Computed values

HfTi4NbN6 (P4/mmm), Zr-on-Ti substitution (site 2 of 2), 1 out of 16
functional: MS-PBEl
remark: doubtful: it includes the strain energy of another functional's geometry
ΔE_sub: 0.2 eV